We ran r2SCAN+rVV10 on La2Se2S (Pnma, #62) and found that its ρ is 5.76 g/cm3, its decomposition energy ΔE_d (compound minus competing phases) is 11 meV/atom and its cohesive energy per atom is 5.80 eV atom⁻¹.
We ran r2SCAN+rVV10 on Hg2In8SnSe3S13 (Cm, #8) and found that its ρ is 5.43 g/cm3, its decomposition energy ΔE_d (compound minus competing phases) is 7 meV/atom and its cohesive energy per atom is 3.41 eV atom⁻¹.
When Zr6RuSb2 (P-62m, #189) is calculated with DFT-r2SCAN, the ρ is 7.56 g/cm3, the decomposition energy ΔE_d (compound minus competing phases) is 7 meV/atom, the cohesive energy per atom is 5.72 eV atom⁻¹ and the total density of states (TDOS) at E_F is 0.96 per eV per atom.
We ran r2SCAN+rVV10 on Na3Ga3SiSe8 (P422, #89) and found that its ρ is 4.23 g/cm3, its decomposition energy ΔE_d (compound minus competing phases) is 4 meV/atom and its cohesive energy per atom is 3.51 eV atom⁻¹.